| Crystal | Symmetry | Case | Method | N vacancy formation energy with RPA correction [eV] |
|---|---|---|---|---|
| tetragonal Ti₄TaN₄ | I4/m, No. 87 | neutral vacancy on the N sublattice | r²SCAN with the RPA's correction | 3.42 |
| In2AlN3 | Cmc21 | neutral N vacancy | r²SCAN with the RPA's correction | 2.05 |